La2AuSb (lanthanum gold antimonide) (space group Cmcm) by r2SCAN+rVV10 -> electronic density of states N(EF) with SO coupling 0.64 per eV per atom
YIrPdGe2 (space group I-4m2) by DFT-r2SCAN -> electronic density of states N(EF) with SO coupling 0.54 per eV per atom
intermetallic Hf4MnPd15 (space group P4/mmm) by DFT-r2SCAN -> electronic density of states N(EF) with SO coupling 0.16 per eV per atom
intermetallic Ta3Nb2Al (space group Cmmm) by DFT-r2SCAN -> electronic density of states N(EF) with SO coupling 0.86 per eV per atom, SOC-corrected cohesive energy 6.59 eV atom⁻¹
AlHf3N2 (aluminum hafnium nitride) (space group P6_3/mmc) by DFT-r2SCAN -> electronic density of states N(EF) with SO coupling 0.30 per eV per atom, SOC-corrected cohesive energy 6.62 eV atom⁻¹
intermetallic SrNi2Ir3 (space group P6/mmm) by DFT-r2SCAN -> electronic density of states N(EF) with SO coupling 1.01 per eV per atom
PdSb3Se6 (space group P2_1/m) by r2SCAN+rVV10 -> electronic density of states N(EF) with SO coupling 0.23 per eV per atom
SrNi2Bi2 (space group I4/mmm) by DFT-r2SCAN -> electronic density of states N(EF) with SO coupling 0.52 per eV per atom
Hf3CrB7 (hafnium chromium boride) (space group Cmcm) by DFT-r2SCAN -> electronic density of states N(EF) with SO coupling 0.15 per eV per atom, SOC-corrected cohesive energy 6.80 eV atom⁻¹
Ca2PtP2 (calcium platinum phosphide) (space group C2/m) by DFT-r2SCAN -> electronic density of states N(EF) with SO coupling 0.26 per eV per atom, SOC-corrected cohesive energy 4.44 eV atom⁻¹
Ta2NiTe7 (space group C2/m) by r2SCAN+rVV10 -> electronic density of states N(EF) with SO coupling 0.14 per eV per atom
intermetallic MgCu2Au8 (space group C2/m) by DFT-r2SCAN -> electronic density of states N(EF) with SO coupling 0.29 per eV per atom
intermetallic MgRhPt2 (space group P4/mmm) by DFT-r2SCAN -> electronic density of states N(EF) with SO coupling 0.65 per eV per atom, SOC-corrected cohesive energy 4.81 eV atom⁻¹
Ag2ZnBi (space group P4/mmm) by DFT-r2SCAN -> electronic density of states N(EF) with SO coupling 0.33 per eV per atom
intermetallic BaAu6Al4 (space group P1) by DFT-r2SCAN -> electronic density of states N(EF) with SO coupling 0.27 per eV per atom
intermetallic CaScAu2Ga2 (space group P-3m1) by DFT-r2SCAN -> electronic density of states N(EF) with SO coupling 0.38 per eV per atom
intermetallic Mo2NiPt8 (space group C2/m) by DFT-r2SCAN -> electronic density of states N(EF) with SO coupling 0.86 per eV per atom
Ce3NpZr2N6 (cerium neptunium zirconium nitride) (space group C2/m) by DFT-r2SCAN -> electronic density of states N(EF) with SO coupling 0.68 per eV per atom
ScZrV2Sb2 (scandium zirconium vanadium antimonide) (space group I4mm) by DFT-r2SCAN -> electronic density of states N(EF) with SO coupling 0.44 per eV per atom
intermetallic Rh5Pt7 (space group C2/m) by DFT-r2SCAN -> electronic density of states N(EF) with SO coupling 1.51 per eV per atom, SOC-corrected cohesive energy 5.22 eV atom⁻¹
Hf3TaAl2C2 (hafnium tantalum aluminum carbide) (space group P3m1) by DFT-r2SCAN -> electronic density of states N(EF) with SO coupling 0.30 per eV per atom, SOC-corrected cohesive energy 6.73 eV atom⁻¹
intermetallic BaPtZn2 (space group R-3m) by DFT-r2SCAN -> electronic density of states N(EF) with SO coupling 0.46 per eV per atom
MnPtAu2 (space group P4/mmm) by DFT-r2SCAN -> electronic density of states N(EF) with SO coupling 0.20 per eV per atom
Cr2SnPoO8 (space group Cmmm) by r2SCAN+U -> electronic density of states N(EF) with SO coupling 0.26 per eV per atom
Sr3Ta2MoO9 (space group P-3m1) by r2SCAN+U -> electronic density of states N(EF) with SO coupling 0.13 per eV per atom
intermetallic La2TiIr4Ga3 (space group P-4m2) by DFT-r2SCAN -> electronic density of states N(EF) with SO coupling 0.53 per eV per atom
intermetallic SrRhSn (space group C2/m) by DFT-r2SCAN -> electronic density of states N(EF) with SO coupling 0.41 per eV per atom
Pb2CdOsO6 (lead cadmium osmium oxide) (space group P2_1/c) by DFT-r2SCAN -> electronic density of states N(EF) with SO coupling 0.19 per eV per atom
intermetallic Sc2PdPt2Zn (space group Ibam) by DFT-r2SCAN -> electronic density of states N(EF) with SO coupling 0.46 per eV per atom
intermetallic La3Rh2Au4 (space group C2/m) by DFT-r2SCAN -> electronic density of states N(EF) with SO coupling 0.47 per eV per atom
NdIr2Si2 (neodymium iridium silicide) (space group I4/mmm) by DFT-r2SCAN -> electronic density of states N(EF) with SO coupling 0.40 per eV per atom
Rh2SnSi (space group P21/c) by DFT-r2SCAN -> electronic density of states N(EF) with SO coupling 0.40 per eV per atom